First-principles data

| Crystal | Symmetry | System | Method | Remark | Result |
|---|---|---|---|---|---|
| NiAs-type BaO | P63/mmc | Ce on Ba's site | r2SCAN with HSE06 band edges | further charges may be stable | double donor level (2+/+) above Ev 2.50 eV; double donor level (2+/+) below Ec 1.30 eV |
| Sr2GaSiP | #11 | point defect P(Si) | HSE06 | further charges may be stable | donor level (+/0) above Ev 0.43 eV; donor ionization energy (+/0) 0.01 eV |
| CaCN2 (calcium carbodiimide) | #166 | point defect La(Ca) | r2SCAN with HSE06 band edges | further charges may be stable | transition level (+/-) above Ev 3.86 eV; transition level (+/-) below Ec 0.96 eV |
| KZr(HPO4)(PO4) | #13 | point defect Vac(O), on the 4g position, fractional coordinates 0.25, 0.29, 0.21 | DD-RSH-CAM | further charges may be stable | transition level (2+/0) above Ev 5.20 eV; transition level (2+/0) below Ec 3.90 eV |
| Rb2Se2 | #189 | point defect P(Se), atomic position 2e: 0, 0, 0.3 | r2SCAN+rVV10 with HSE06 band edges | - | donor level (+/0) above Ev 0.37 eV; donor ionization energy (+/0) 1.50 eV; acceptor ionization energy (0/-) 1.55 eV; acceptor level (0/-) below Ec 0.33 eV |
| wurtzite CdSe | P63mc | Y on Cd's site | r2SCAN+rVV10 with HSE06 band edges | - | donor level (+/0) above Ev 1.57 eV; donor ionization energy (+/0) 0.02 eV |
| anatase (titanium(IV) oxide) | - | point defect Al(Ti) | r²SCAN | - | acceptor ionization energy (0/-) 0.10 eV |
| chalcopyrite AgGaSe2 | I-42d | Si on Ga's site | DD-RSH-CAM | further charges may be stable | donor level (+/0) above Ev 1.85 eV; donor ionization energy (+/0) 0.01 eV |